Computed values

[optPBE-vdW] ordered PbZnS₀.₅Se₁.₅ [Pm]: me* = 0.25 m0